Simulation summary

Task: estimate the MACE-MPA-0 (machine-learned potential) result for CaZnAsH (R-3m) (remark: without LO-TO splitting).
Answer: maximum zone-center phonon frequency (no LO-TO splitting) 1283 1/cm

Q: What does GGA-PBEsol give for AuAg2Sn4 (C2/m) (remark: without LO-TO splitting)?
A: The maximum zone-center phonon frequency (no LO-TO splitting) is 148 1/cm.

Q: What does MACE-MPA-0 (machine-learned potential) give for Ge7Si2C3 (Cm) (remark: without LO-TO splitting)?
A: The maximum zone-center phonon frequency (no LO-TO splitting) is 543 1/cm.

Task: estimate the PET-OMat-S (machine-learned potential) result for Ti3Ni4 (I4/mmm) (remark: without LO-TO splitting).
Answer: maximum zone-center phonon frequency (no LO-TO splitting) 268 1/cm

Q: What does LDA give for CoNi4 (I4/m) (remark: without LO-TO splitting)?
A: The maximum zone-center phonon frequency (no LO-TO splitting) is 287 1/cm.

Q: What does MACE-MPA-0 (machine-learned potential) give for Ag4Mg5Al (P4/mmm) (remark: without LO-TO splitting)?
A: The maximum zone-center phonon frequency (no LO-TO splitting) is 241 1/cm.

Q: What does PET-OMat-S (machine-learned potential) give for MgCdBeSnS4 (I-4) (remark: without LO-TO splitting)?
A: The maximum zone-center phonon frequency (no LO-TO splitting) is 469 1/cm.

Q: What does MACE-MPA-0 (machine-learned potential) give for Fe2PdNi9 (P4/mmm) (remark: without LO-TO splitting)?
A: The maximum zone-center phonon frequency (no LO-TO splitting) is 258 1/cm.

Q: What does MACE-MPA-0+D3(BJ) (machine-learned potential) give for GeHBr3 (P6_3) (remark: without LO-TO splitting)?
A: The maximum zone-center phonon frequency (no LO-TO splitting) is 2082 1/cm.

Q: What does HSE give for CaRh3Ge2 (P6/mmm) (remark: without LO-TO splitting)?
A: The maximum zone-center phonon frequency (no LO-TO splitting) is 285 1/cm.

Q: What does SevenNet-l3i5 (machine-learned potential) give for BaAgAlGa2 (Imm2) (remark: without LO-TO splitting)?
A: The maximum zone-center phonon frequency (no LO-TO splitting) is 205 1/cm.

Task: estimate the PET-MAD-S 1.6 (machine-learned potential) result for LaIrGa2 (Cmcm) (remark: without LO-TO splitting).
Answer: maximum zone-center phonon frequency (no LO-TO splitting) 200 1/cm

Task: estimate the MACE-MPA-0 (machine-learned potential) result for MnCo2Al3 (P4/mmm) (remark: without LO-TO splitting).
Answer: maximum zone-center phonon frequency (no LO-TO splitting) 354 1/cm

Task: estimate the PET-MAD-S 1.6+D3(BJ) (machine-learned potential) result for In2TeSe (P6_3mc) (remark: without LO-TO splitting).
Answer: maximum zone-center phonon frequency (no LO-TO splitting) 218 1/cm

Task: estimate the GGA-PBEsol result for Cd3ZnS2Te2 (P3m1) (remark: without LO-TO splitting).
Answer: maximum zone-center phonon frequency (no LO-TO splitting) 305 1/cm

Task: estimate the CHGNet 0.3.0 (machine-learned potential) result for Pt4ZnO8 (R-3m) (remark: without LO-TO splitting).
Answer: maximum zone-center phonon frequency (no LO-TO splitting) 484 1/cm

Q: What does PET-MAD-S 1.6 (machine-learned potential) give for Ti2W2Cu3 (P3m1) (remark: without LO-TO splitting)?
A: The maximum zone-center phonon frequency (no LO-TO splitting) is 362 1/cm.

Task: estimate the WC result for CrInF6 (R-3) (remark: without LO-TO splitting).
Answer: maximum zone-center phonon frequency (no LO-TO splitting) 605 1/cm

Task: estimate the GGA-PBEsol result for Sr2ZnPBi (P21/m) (remark: without LO-TO splitting).
Answer: maximum zone-center phonon frequency (no LO-TO splitting) 363 1/cm

Q: What does PET-OMat-S (machine-learned potential) give for WTi2Mo2C5 (R3m) (remark: without LO-TO splitting)?
A: The maximum zone-center phonon frequency (no LO-TO splitting) is 677 1/cm.

Q: What does r2SCAN+rVV10 give for GeBi2Sb2S7 (P-3m1) (remark: without LO-TO splitting)?
A: The maximum zone-center phonon frequency (no LO-TO splitting) is 282 1/cm.

Q: What does SG4 give for ZrPdSi (P-62m) (remark: without LO-TO splitting)?
A: The maximum zone-center phonon frequency (no LO-TO splitting) is 367 1/cm.

Q: What does PET-OMat-S (machine-learned potential) give for Hf2S2SeTe (P21/m) (remark: doubtful: it relaxed to a cell whose proportions differ from the given one's by over 8%; without LO-TO splitting)?
A: The maximum zone-center phonon frequency (no LO-TO splitting) is 301 1/cm.

Task: estimate the GGA-PBEsol result for Nb4FeIr3 (I4/mmm) (remark: without LO-TO splitting).
Answer: maximum zone-center phonon frequency (no LO-TO splitting) 259 1/cm

Q: What does PET-OMat-S (machine-learned potential) give for AuCu4In3 (P3m1) (remark: without LO-TO splitting)?
A: The maximum zone-center phonon frequency (no LO-TO splitting) is 206 1/cm.

Task: estimate the PET-OMat-S (machine-learned potential) result for Co4Ga3Sn (P4/mmm) (remark: without LO-TO splitting).
Answer: maximum zone-center phonon frequency (no LO-TO splitting) 235 1/cm

Q: What does SevenNet-l3i5 (machine-learned potential) give for Cd4MnPd5 (P4/mmm) (remark: not the ground state; without LO-TO splitting)?
A: The maximum zone-center phonon frequency (no LO-TO splitting) is 230 1/cm.

Task: estimate the PET-OMat-S (machine-learned potential) result for Pb3Ag2Zn2P4 (P-3m1) (remark: without LO-TO splitting).
Answer: maximum zone-center phonon frequency (no LO-TO splitting) 256 1/cm

Task: estimate the PET-OMat-S (machine-learned potential) result for W2MnPtNi2 (P4mm) (remark: not the ground state; without LO-TO splitting).
Answer: maximum zone-center phonon frequency (no LO-TO splitting) 260 1/cm

Task: estimate the PET-MAD-S 1.6 (machine-learned potential) result for Ti5N4 (R-3m) (remark: without LO-TO splitting).
Answer: maximum zone-center phonon frequency (no LO-TO splitting) 582 1/cm

Q: What does EAM (force field) give for Co3AgCu2 (P3m1) (remark: without LO-TO splitting)?
A: The maximum zone-center phonon frequency (no LO-TO splitting) is 285 1/cm.

Task: estimate the PET-MAD-S 1.6 (machine-learned potential) result for Sr6Pt2Au (P-31m) (remark: without LO-TO splitting).
Answer: maximum zone-center phonon frequency (no LO-TO splitting) 141 1/cm